DFT results

an additional sodium atom in the amorphous MgAl<sub>2</sub>O<sub>4</sub> matrix (E<sub>F</sub> at midgap) was studied in DD-PBE0 on r2SCAN geometries (remark: not checked against measurements; a learned potential made the glass), where its stable charge state q equals 1 e.